Computed values

[Boltzmann transport in two models of scattering (r²SCAN's bands fitted to HSE06's, with spin-orbit coupling)] Sr3Bi2O (Pbam), temperature: 300, bands: hse06, doping: 20: two-signed Seebeck coefficient at 300 K = 38 μV/K
[Boltzmann transport in two models of scattering (r²SCAN's bands fitted to HSE06's, with spin-orbit coupling)] Sn3Ge (P-4m2): two-signed Seebeck coefficient at 300 K = -5 μV/K
[Boltzmann transport in two models of scattering (r²SCAN's bands fitted to HSE06's, with spin-orbit coupling)] Ba3PbO (P63/mmc), temperature: 300, bands: hse06, doping: 20: two-signed Seebeck coefficient at 300 K = 0.0 μV/K
[Boltzmann transport in two models of scattering (r²SCAN's bands fitted to HSE06's, with spin-orbit coupling)] Li2LaScMg2Sb4 (P-3m1), temperature: 300, bands: hse06, doping: 20: two-signed Seebeck coefficient at 300 K = 0.0 μV/K
[Boltzmann transport in two models of scattering (r²SCAN's bands fitted to HSE06's, with spin-orbit coupling)] Ac2BiO2 (Cmce), temperature: 300, bands: hse06, doping: 20: two-signed Seebeck coefficient at 300 K = -255 μV/K
[Boltzmann transport in two models of scattering (r²SCAN's bands fitted to HSE06's, with spin-orbit coupling)] Ra3PbO (P63/mmc), temperature: 300, bands: hse06, doping: 20: two-signed Seebeck coefficient at 300 K = 0.0 μV/K
[Boltzmann transport in two models of scattering (r²SCAN's bands fitted to HSE06's, with spin-orbit coupling)] LaScPd2Bi2 (R3m), temperature: 300, bands: hse06, doping: 20: two-signed Seebeck coefficient at 300 K = -50 μV/K